Simulation summary

Within r2SCAN molecular dynamics, the recoil ejection of SiH from the surface of (110) face of silicon with one hydrogen atom bonded to each outermost atom (kick 25° from the outward normal at a random open azimuth to the group SiH as a whole, which has 3 Si-Si bonds to the surface and whose Si lies 1.22 Å below the highest atom, 1.25 nm² cell at 0 K, one trajectory after a recoil of 11.61 eV) is found to have a maximum substrate atom displacement at the moment of SiH escape of 1.44 Å. a CH₃CH₂CH₂CH₂ surface species on NiSi(010) with Ni and Si in the outermost layer (axis lengths b < a < c) was studied in RPBE//rev-vdW-DF2 (remark: the same calculation in rev-vdW-DF2 missed its lab check), where its formation energy with CH₄(g) and H₂(g) as reference states equals 2.71 eV. Within ωB97M-V//ωB97X-D3(BJ), the EI fragmentation pathway SrI + e⁻ → Sr⁺ + I + 2e⁻ (gas phase) (remark: not checked against measurements; the neutral has a lower form) is found to have a 0 K thermochemical threshold energy of 8.46 eV. Within PBE0-D3(BJ)//ωB97X-D3(BJ), gaseous THF (name: tetrahydrofuran) is found to have a vertical ionization energy of 9.30 eV and an adiabatic ionisation energy of 9.05 eV.